Calculated properties

Nb5Mo4Cu intermetallic (P4/mmm), (101) face, 9.4 Å film | r2SCAN meta-GGA | density of states within about 0.2 eV of the Fermi energy: 0.933 states/eV per atom
K3AuSe2 (R-3c), neutral Au vacancy, 24-atom cell, from the pure elements | SevenNet-0 (machine-learned potential) | defect formation enthalpy ΔH_f: 1.27 eV
Ga2Al3As3Sb2 (Imm2), neutral Al antisite on the Ga site (Al(Ga)) (next to 4 As), 30-atom cell | HSE06 hybrid DFT | theoretical largest energy gap near the Fermi level: 1.475 eV | theoretical electronic gap between occupied and empty levels: 1.475 eV
potassium vanadium chloride KVCl6 (F-43m), (110) face, 10.2 Å film | r2SCAN meta-GGA | surface energy σ: 0.06 J/m²
CaZn3Ge2 (C2/m), (100) surface, 14.4 Å film | r2SCAN meta-GGA | density of states within about 0.2 eV of the Fermi energy: 0.311 states/eV per atom
SrAsP2 (Cm) | MACE-MPA-0 (machine-learned potential) | E_f: -0.63 eV/atom
In3Ga2As3Sb2 (I-4m2), neutral In-site vacancy (V(In)) (next to 4 As), 30-atom cell, from the pure elements | TM (remark: doubtful: it includes the strain energy of another functional's geometry) | defect formation enthalpy ΔH_f: 2.97 eV
NiAgCu2In2 (P3m1), (11-20) surface, 4.4 Å film | HSE06 hybrid DFT | vacuum work function: 4.12 eV
Co4Ni intermetallic (I4/m) | DFT (PBEsol) | elastic constant C13: 193.4 GPa | elastic constant C33: 329.1 GPa | elastic constant C44: 169.9 GPa | highest spin moment of any atom: 1.654 μ_B | Poisson's ratio (Hill): 0.291 | polycrystalline longitudinal sound velocity: 6.483 km s⁻¹
TaNbCo intermetallic (Fmmm) | r²SCAN+rVV10 | density of states within about 0.4 eV of the Fermi energy: 0.893 states/eV per atom
LaYGa2 intermetallic (P4/mmm) | r2SCAN meta-GGA | atomic volume: 24.7 Å³/atom
TaMo3S6Se2 (P-6m2), Cl incorporated on the Se sublattice (Cl(Se)), 1 in 8 | HSE06+D3(BJ) | density of states within about 0.4 eV of the Fermi energy: 0.110 states/eV per atom